Computed values

Q: What does HSE06 give for a Ga vacancy near the interface of SiO2 on GaN(1-100) (1.5 Å into the GaN from interface 2, at a site bonded to 4 N) (remark: one site in one model; this method missed its lab check)?
A: The trap energy E_T − E_v in GaN band-edge reference, vertical transition 0 → -1 is 1.92 eV, the Franck-Condon relaxation energy in charge state -1 after the vertical transition from 0 is 0.61 eV, the trap energy E_T − E_v in GaN band-edge reference, vertical transition -1 → 0 is 0.73 eV, the Franck-Condon relaxation energy in charge state 0 after the vertical transition from -1 is 0.59 eV and the mass-weighted displacement ΔQ between charge states 0 and -1 is 2.1 amu^½ Å.

Task: estimate the HSE06 result for a vacant N site close to the coherent, pseudomorphic Al0.5Ga0.5N/GaN(0001) interface (6.1 Å deep in GaN from interface 2, the N-polar (000-1) face of GaN in contact with Al0.5Ga0.5N, 4-fold Ga coordinated) (remark: one site in one model; a metastable level; this method missed its lab check).
Answer: trap energy E_T − E_v in GaN band-edge reference, vertical transition +2 → +1 1.36 eV, Franck-Condon relaxation energy in charge state +1 after the vertical transition from +2 0.94 eV, trap energy E_T − E_v in GaN band-edge reference, vertical transition +1 → +2 -0.40 eV, Franck-Condon relaxation energy in charge state +2 after the vertical transition from +1 0.82 eV and mass-weighted displacement ΔQ between charge states +2 and +1 3.7 amu^½ Å

Q: What does HSE06 give for an N vacancy near the interface of HfO2 on GaN(0001) (6.2 Å into the GaN from interface 2, the N face, (000-1), of GaN against HfO2, at a site bonded to 4 Ga) (remark: one site in one model; a metastable level; this method missed its lab check)?
A: The trap energy E_T − E_v in GaN band-edge reference, vertical transition +2 → +1 is 1.47 eV, the Franck-Condon relaxation energy in charge state +1 after the vertical transition from +2 is 0.97 eV, the trap energy E_T − E_v in GaN band-edge reference, vertical transition +1 → +2 is -0.34 eV, the Franck-Condon relaxation energy in charge state +2 after the vertical transition from +1 is 0.85 eV and the mass-weighted displacement ΔQ between charge states +2 and +1 is 3.7 amu^½ Å.

Task: estimate the HSE06 result for a Ga vacancy near the interface of Al2SiO5 on GaN(0001) (1.5 Å into the GaN from interface 2, the N face, (000-1), of GaN against Al2SiO5, at a site bonded to 4 N) (remark: one site in one model; a metastable level; the defect moves or rebonds away from this site; this method missed its lab check; includes rebonding).
Answer: trap energy E_T − E_v in GaN band-edge reference, vertical transition +1 → 0 3.52 eV, Franck-Condon relaxation energy in charge state 0 after the vertical transition from +1 1.23 eV, trap energy E_T − E_v in GaN band-edge reference, vertical transition 0 → +1 0.21 eV, Franck-Condon relaxation energy in charge state +1 after the vertical transition from 0 2.08 eV and mass-weighted displacement ΔQ between charge states +1 and 0 15.5 amu^½ Å